Calculated properties

ordered BaSe0.5S0.5 (space group R-3m) | r2SCAN+rVV10 | volumetric mass density 4.67 g cm⁻³ | formation energy with respect to competing phases 4 meV/atom | E_coh 4.98 eV per atom
Zr2SiAs3 (space group P-4m2) | PBEsol | volumetric mass density 6.69 g cm⁻³ | formation energy with respect to competing phases -7 meV/atom | density of states at the Fermi energy 0.27 per eV per atom
CeZnSbO (space group P4/nmm) | r2SCAN+rVV10 | volumetric mass density 6.92 g cm⁻³ | formation energy with respect to competing phases -32 meV/atom | E_coh 4.80 eV per atom | density of states at the Fermi energy 0.06 per eV per atom
URuSb2 (space group P4/nmm) | r2SCAN+rVV10 | volumetric mass density 10.76 g cm⁻³ | formation energy with respect to competing phases -18 meV/atom | E_coh 5.07 eV per atom | density of states at the Fermi energy 0.71 per eV per atom
Ta2NbC3 (space group P6_3/mmc) | r2SCAN | volumetric mass density 12.19 g cm⁻³ | formation energy with respect to competing phases 14 meV/atom | E_coh 8.20 eV per atom | density of states at the Fermi energy 0.34 per eV per atom
In3Te4 (space group R-3m) | r2SCAN+rVV10 | volumetric mass density 6.52 g cm⁻³ | formation energy with respect to competing phases 24 meV/atom | E_coh 2.95 eV per atom | density of states at the Fermi energy 0.18 per eV per atom
MgPt6Al8 (space group R-3) | r2SCAN | volumetric mass density 9.66 g cm⁻³ | formation energy with respect to competing phases 6 meV/atom | E_coh 5.35 eV per atom | density of states at the Fermi energy 0.21 per eV per atom
Zr2In3 (space group P4/m) | r2SCAN | volumetric mass density 7.90 g cm⁻³ | formation energy with respect to competing phases -6 meV/atom | E_coh 4.14 eV per atom | density of states at the Fermi energy 0.51 per eV per atom
SrPdCu (space group Imma) | r2SCAN | volumetric mass density 7.37 g cm⁻³ | formation energy with respect to competing phases 47 meV/atom | E_coh 3.62 eV per atom | density of states at the Fermi energy 0.26 per eV per atom
Mg4Al (space group Immm) | r2SCAN+rVV10 | volumetric mass density 1.96 g cm⁻³ | formation energy with respect to competing phases 34 meV/atom | E_coh 2.18 eV per atom | density of states at the Fermi energy 0.36 per eV per atom
tellurobismuthite (Bi2Te3), no spin | r2SCAN+D4 | volumetric mass density 7.51 g cm⁻³; vs lab value: Bi2Te3 (rhombohedral, R-3m): density 7.7 g/cm³ (293 K)
NiAs-type FeSb (space group P63/mmc) | r2SCAN | volumetric mass density 7.95 g cm⁻³ | formation energy with respect to competing phases 96 meV/atom | E_coh 3.50 eV per atom | density of states at the Fermi energy 0.50 per eV per atom; vs lab value: density 8.05 g/cm³ (hexagonal, X-ray diffraction)